bare Si(100) surface with buckled (asymmetric) dimers ordered p(2×2), reaction HfCp(NMe2)3 → Hf(C5H5)(NMe2)2* + NMe2* (dissociative adsorption), periodic surface cell, 1.18 nm²
functional: RPBE//r2SCAN+rVV10
remark: r2SCAN+rVV10 missed its lab check on barriers; a barrierless path may exist; a higher saddle may lie on the way; a lower path may exist; the saddle covers only a later part of the step
forward barrier from the beginning of the reaction path: -0.06 eV
transition state energy with respect to the isolated reactants: -0.06 eV
energy barrier of the reverse step: 0.68 eV
ΔE‡_overall, largest rise from any state to a subsequent one: 0.00 eV